Computed values

In2GaP3 in #119 was studied in SevenNet-0 (machine-learned potential), where its lowest optical phonon at the zone centre (negative if imaginary) equals 65.96 cm⁻¹.